DFT results

| Crystal | Space group | Case | Functional | Remark | Energy relative to the P-43m order [meV/atom] |
|---|---|---|---|---|---|
| Ag3NbSe4 | Ima2, orthorhombic | - | GGA-PBE | doubtful: it includes the strain energy of another functional's geometry | 205.8 |
| C4SiSn3 | Amm2, orthorhombic | Ima2 ordering | vdW-DF-cx | doubtful: it includes the strain energy of another functional's geometry | 33.56 |